DFT results

r²SCAN+rVV10 on rescaled rev-vdW-DF2 geometries gives subsurface F interstitial at the Si-terminated Mo3Si(110) surface (fluorine overlayer of 4.4 atoms/nm² (3 per cell), most loosely bound atom at its most stable interstitial site within a depth of 2.15 Å, others left adsorbed) (remark: the same calculation in rev-vdW-DF2 missed its lab check on pure metals) an energy referenced to fluorine adsorbed on the surface of 5.15 eV.

RPBE on rescaled rev-vdW-DF2 geometries gives subsurface F interstitial at the Si-terminated TaSi2(10-12) surface (5 F adatoms per cell (4.9 nm⁻²), the most weakly bound one moved to its preferred site between 2.15 and 4.3 Å deep while the rest remain adsorbed) (remark: the same calculation in rev-vdW-DF2 missed its lab check on pure metals; a host atom moved far off its site) an energy referenced to fluorine adsorbed on the surface of 3.95 eV.